DFT results

Task: estimate the r2SCAN+rVV10 result for cubic HfMo₂(100)/hexagonal Tb(101̄0).
Answer: work of separation W_sep 3.44 J m-2, minimum interfacial distance 2.67 Å and work function of HfMo₂ minus that of Tb 0.34 eV

Q: What does r2SCAN+rVV10 give for tetragonal MoO₂(100)/monoclinic Pt₃Si(110)?
A: The work of separation W_sep is 1.86 J m-2, the minimum interfacial distance is 1.65 Å and the work function of MoO₂ minus that of Pt₃Si is 0.77 eV.

Q: What does r2SCAN+rVV10 give for tetragonal Sn(101)/tetragonal NbP(101)?
A: The work of separation W_sep is 1.95 J m-2, the minimum interfacial distance is 2.64 Å and the work function of Sn minus that of NbP is -0.44 eV.

Q: What does r2SCAN+rVV10 give for hexagonal Hf(0001)/hexagonal Hf₃Al₃C₅(0001)?
A: The work of separation W_sep is 3.53 J m-2, the minimum interfacial distance is 2.76 Å and the work function of Hf minus that of Hf₃Al₃C₅ is 1.36 eV.

Q: What does r2SCAN+rVV10 give for trigonal AlPO₄(0001)/rhombohedral MoS₂(0001)?
A: The work of separation W_sep is 0.31 J m-2 and the minimum interfacial distance is 2.68 Å.

Task: estimate the r2SCAN+rVV10 result for cubic BaS(100)/rhombohedral NaTmS₂(101̄4).
Answer: work of separation W_sep 0.42 J m-2, minimum interfacial distance 2.95 Å and interfacial dipole -0.71 eV

Task: estimate the r2SCAN+rVV10 result for cubic RbHgF₃(110)/tetragonal MgF₂(110).
Answer: work of separation W_sep 1.05 J m-2, minimum interfacial distance 1.93 Å and interfacial dipole -0.89 eV

Q: What does r2SCAN+rVV10 give for R32 Ni3Se2(01-12) on P21/m TiS3(001) (remark: this method failed a lab check: work of separation)?
A: The work of separation W_sep is 0.25 J m-2.